Simulation summary

1. cubic IrAl in Pm-3m, free-standing (110) slab, 0.21 nm thick,, 1 atomic layer: r2SCAN meta-GGA (remark: not checked against measurements; magnetic here, unlike the bulk, perhaps spuriously) per-atom excess energy E_exc vs. bulk (0 K) 1.821 eV/atom, excess energy per unit nominal surface area at 0 K 2.30 J/m²
2. cubic NiSi2 in Fm-3m, free-standing (100) slab, 0.45 nm thick,, 3 atomic layers, both faces Si-terminated: r2SCAN meta-GGA (remark: not checked against measurements) per-atom excess energy E_exc vs. bulk (0 K, extra atoms vs. diamond Si) 0.672 eV/atom, 0 K surface excess energy per nominal area with a diamond-cubic silicon reservoir for off-stoichiometric atoms 1.86 J/m²
3. tetragonal NbP in I41md, free-standing (112) slab, 0.44 nm thick,, 4 atomic layers, unlike faces with the top one Nb-terminated: PBEsol on rescaled r2SCAN geometries (remark: not checked against measurements) per-atom excess energy E_exc vs. bulk (0 K) 0.971 eV/atom, excess energy per unit nominal surface area at 0 K 2.15 J/m²
4. WSi2 in I4/mmm, free-standing 1.36 nm thick (110) film, 6 atomic layers: RPBE on rescaled r2SCAN geometries (remark: not checked against measurements) per-atom excess energy E_exc vs. bulk (0 K) 0.268 eV/atom, excess energy per unit nominal surface area at 0 K 2.14 J/m²
5. hexagonal MoP in P-6m2, free-standing (0001) slab, 0.48 nm thick,, 3 atomic layers, both faces Mo-terminated: r2SCAN meta-GGA (remark: not checked against measurements) formation energy per atom relative to the bulk compound at 0 K (chemical potential of excess atoms taken from molybdenum metal) 1.305 eV/atom, excess energy per unit nominal surface area at 0 K with metallic molybdenum as the reference for surplus atoms 3.46 J/m²
6. hexagonal Ru in P63/mmc, freestanding 0.99-nm-diameter nanowire oriented along the [0001] direction, 24 atoms per repeat: PBEsol on rescaled r2SCAN geometries (remark: not checked against measurements) per-atom excess energy E_exc vs. bulk (0 K) 1.302 eV/atom, excess energy per unit nominal surface area at 0 K 3.84 J/m²
7. hexagonal WC in P-6m2, free-standing (0001) slab, 2.98 nm thick,, 21 atomic layers, both faces W-terminated: PBEsol on rescaled r2SCAN geometries (remark: not checked against measurements) formation energy per atom relative to the bulk compound at 0 K (chemical potential of excess atoms taken from tungsten metal) 0.157 eV/atom, excess energy per unit nominal surface area at 0 K with metallic tungsten as the reference for surplus atoms 3.63 J/m²
8. cubic Ir in Fm-3m, free-standing (100) slab, 3.08 nm thick,, 16 atomic layers: PBEsol on rescaled r2SCAN geometries (remark: not checked against measurements) per-atom excess energy E_exc vs. bulk (0 K) 0.189 eV/atom, excess energy per unit nominal surface area at 0 K 3.30 J/m²
9. hexagonal TaN in P-6m2, free-standing (11-20) slab, 1.76 nm thick,, 12 atomic layers: RPBE on rescaled r2SCAN geometries (remark: not checked against measurements) per-atom excess energy E_exc vs. bulk (0 K) 0.220 eV/atom, excess energy per unit nominal surface area at 0 K 2.84 J/m²
10. orthorhombic NiSi in Pnma, freestanding 1.19-nm-diameter nanowire oriented along the [100] direction, 48 atoms per repeat, as Ni24Si24: PBEsol on rescaled r2SCAN geometries (remark: not checked against measurements) per-atom excess energy E_exc vs. bulk (0 K) 0.511 eV/atom, excess energy per unit nominal surface area at 0 K 2.06 J/m²
11. cubic Rh in Fm-3m, freestanding 1.21-nm-diameter nanowire oriented along the [100] direction, 32 atoms per repeat: r2SCAN meta-GGA (remark: not checked against measurements; magnetic here, unlike the bulk, perhaps spuriously) per-atom excess energy E_exc vs. bulk (0 K) 0.787 eV/atom, excess energy per unit nominal surface area at 0 K 2.78 J/m²
12. MoSi2 in I4/mmm, free-standing 1.28 nm diameter [001] nanowire, 75 atoms per repeat, as Mo25Si50: r2SCAN meta-GGA (remark: not checked against measurements; magnetic here, unlike the bulk, perhaps spuriously) per-atom excess energy E_exc vs. bulk (0 K) 0.627 eV/atom, excess energy per unit nominal surface area at 0 K 2.40 J/m²